## CePuH4 (space group P4/mmm, #123)
DFT (r2SCAN) results
mean Bader basin volume (Ce): 22.0 Å³
mean Bader basin volume (Pu): 23.6 Å³
mean Bader basin volume (H): 8.7 Å³

## Tl2ZrW3O12 (space group R-3m)
r2SCAN shifted to the HSE06 gap results
onset of direct absorption at 1 per μm: 4.19 eV
calculated onset above band gap: 0.19 eV
onset of direct absorption at 10 per μm: 4.56 eV
direct absorption at 589 nm: 0.00 per μm
efficiency of an ideal solar cell 0.5 μm thick by direct absorption: 0.0 %

## Ag6S2F3 (space group P-1, #2)
DFT (r2SCAN) results
elastic constant (C44): 2.7 GPa
elastic constant (C55): 11.8 GPa
elastic constant (C66): 8.1 GPa
elastic constant (C14): -4.7 GPa
elastic constant (C15): -12.0 GPa
elastic constant (C16): -6.1 GPa

## Cs2Tl12O7 (space group P-3, #147)
r2SCAN+rVV10 results
energy above hull: 0.0 meV/atom
cohesive energy: 3.18 eV/atom
density: 9.08 g/cm³
formation energy with spin-orbit coupling: -0.747 eV/atom